{"compound": "BaCaCdTe3", "space_group": "Cmcm", "method": "r2SCAN meta-GGA", "ε(0)": 13.8}
{"compound": "BaCaAg4S4", "space_group": "C2/m", "method": "r2SCAN meta-GGA", "remark": "doubtful", "ε(0)": 20.2}
{"compound": "MgZn₅O₆", "space_group": "P3̄m1", "system": "under 12 GPa pressure", "method": "GGA-PBEsol", "ε(0)": 17.3}
{"compound": "Mg₂GaBiO₆", "space_group": "R3", "method": "r2SCAN meta-GGA", "ε(0)": 13.1}
{"compound": "CuAgGa₂Br₈", "space_group": "C2", "method": "r2SCAN meta-GGA", "ε(0)": 5.3}
{"compound": "LiCa₂AgCl₆", "space_group": "R3", "method": "GGA-PBEsol", "ε(0)": 8.5}
{"compound": "KLiHgSe₂", "space_group": "I4̄m2", "method": "GGA-PBEsol", "remark": "doubtful", "ε(0)": 16.8}
{"compound": "Mg₂GeSiN₄", "space_group": "I4̄", "method": "GGA-PBEsol", "ε(0)": 9.1}
{"compound": "MgZn2CdTe4", "space_group": "Pm", "method": "r2SCAN meta-GGA", "ε(0)": 9.9}
{"compound": "In₂Al₄P₅As", "space_group": "P3m1", "system": "at the lattice parameters of Ga₂Al₄P₅As", "method": "GGA-PBEsol", "ε(0)": 11.1}
{"compound": "K₂Se₂P₂TeS", "space_group": "P1", "method": "GGA-PBEsol", "ε(0)": 9.5}
{"compound": "RbK₄CuO₂Te", "space_group": "P4/mmm", "method": "r2SCAN+D4", "ε(0)": 6.9}
{"compound": "Be₂STe", "space_group": "I4̄2d", "system": "(001) plane strained biaxially by +3.6%", "method": "r2SCAN meta-GGA", "ε(0)": 8.4}
{"compound": "KNbS3", "space_group": "R-3", "method": "GGA-PBEsol", "remark": "doubtful", "ε(0)": 13.9}
{"compound": "SrCaPb₂O₆", "space_group": "Pmc2₁", "system": "at the lattice parameters of SrCaTi₂O₆", "method": "r2SCAN meta-GGA", "ε(0)": 17.5}
{"compound": "CuGa₂S₃Br", "space_group": "Cm", "method": "r2SCAN meta-GGA", "remark": "doubtful", "ε(0)": 8.2}